crystal; space group; system; method; remark; result
interstitial O2 molecule in amorphous In-Ga-Zn oxide (In:Ga:Zn = 4:2:3); -; site beside a cavity, triplet O2 when q = 0, metal-bonded through only one O, O–In bond length 2.58 Å; DD-PBE0; "a learned potential made the glass; not checked against measurements, and a related check on crystals missed; one site in one model"; "transition level below conduction band (0/-2) 1.14 eV; transition level below conduction band (0/-1) 1.25 eV; transition level below conduction band (-1/-2) 1.04 eV"
the (012) twin boundary in MnP-type NiSi; -; -; PBEsol + Landauer transport; the same calculation in r2SCAN missed its lab check on pure metals' clean boundaries; "specific resistance 1.66 fΩ m²; mean electron reflection probability 47.2 %; Landauer conductance per area 0.2847 ×10¹⁵ S/m²"
4H-silicon carbide; -; S_{Si}, most stable geometry for each charge state; r2SCAN meta-GGA; "the same atoms are lower as another defect; not checked against measurements"; "lowest principal value of the elastic dipole (positive if it expands the crystal) (charge +1, Fermi level at the valence band top) -5.3 eV; middle principal value of the elastic dipole (positive if it expands the crystal) (charge +1, Fermi level at the valence band top) 0.8 eV; highest principal value of the elastic dipole (positive if it expands the crystal) (charge +1, Fermi level at the valence band top) 12.9 eV"
bare AlN(10-10); -; "surface N atom (bonded to 3 Al, and to Si of the adsorbate; 0.2 Å above the adsorbate-free surface's top heavy atom) beside reacted SiMe3Cl (split into C3H9Si (on Al and N) and Cl (on Al)), coverage 1.08 per nm²"; PBEsol ΔSCF on r²SCAN+rVV10 geometries; "its lab check passed, but had no case like this; other products may be lower"; "core-level N 1s binding energy (from the vacuum level of the adsorbate-free surface, calibrated to one measured line) 402.22 eV; core-level N 1s binding-energy shift (relative to the substrate's own line) 0.87 eV"
β-Si3N4(0001) with 6.0 NH2 and 6.0 NH per nm²; -; "band of the rock of NH2 bonded to Si (the lower in wavenumber of 2 such; one mode per cell) at the reacting site after the step N-MoF5* + NH3 → N-MoF4(NH2)* + HF (earlier: MoF6 binds at N-H and loses F as HF; one surface proton had also moved), 1.5 nm² cell"; DFT (PBEsol); "such values missed their lab check in r2SCAN+rVV10; the product may have lower forms; less sure, as it couples to atoms that were held"; harmonic wavenumber 724 cm-1
a-SiO2 terminated by OH at an areal density of 4.1 nm⁻²; -; band of the O-H stretch of OH bonded to Si (2 modes per cell) at the reacting site before the step O-H* + Hf(NEtMe)4 → O-Hf(NEtMe)3* + HNEtMe, 1.5 nm² surface cell; rev-vdW-DF2; one small patch, and a learned potential made the glass; mean length of the stretching bonds 0.970 Å
gas-phase dissociation ZrCl2(NEt2) → ZrCl2 + NEt2; -; -; PBE0-D3(BJ)//ωB97X-D3(BJ); not checked against measurements; bond dissociation energy at 0 K 4.00 eV
one HF molecule on free-standing monolayer h-BN with a triangular nine-atom hole (six B and three N) whose 9 rim atoms each carry one H; -; in its physisorption well on the way in; r²SCAN+rVV10; -; "largest displacement of an atom of the sheet 0.39 Å; net spin moment 0.00 μB"
Mn diffusion along the Σ3(111)[1-10] symmetric tilt GB in fcc Cu; -; -; r2SCAN meta-GGA; this method missed its lab check; "energy of the substitutional Mn above the most stable state of Mn there 0.00 eV; energy of the pair of substitutional Mn and a vacancy on Cu sites above the most stable state of Mn there 1.13 eV"
alpha-germanium; -; Mn_{Ge}, spin magnetic moments of 3 and 4 μB in charge states 0 and -1, respectively; HSE06 hybrid DFT; "may be a broken-symmetry spin state; such energies were too low in their lab check"; "vertical emission energy if radiative (electron capture at charge 0) 0.55 eV; vertical photoionization energy (electron release from charge -1) 0.64 eV; vertical emission energy if radiative (hole capture at charge -1) 0.15 eV; vertical photoionization energy (hole release from charge 0) 0.24 eV"
gaseous MnMe(CO)4⁺; -; quartet, cation of: tetracarbonyl(methyl)manganese; PBE0-D3(BJ)//ωB97X-D3(BJ); a ground state's spin is unsure; "electronic energy of the doublet relative to the quartet 0.01 eV; electronic energy of the sextet relative to the quartet 0.14 eV"
C; Fd-3m; O on C's site; DD-RSH-CAM; a charge may not be stable; "transition level above valence band (-1/-2) 5.32 eV; transition level below conduction band (-1/-2) 0.24 eV"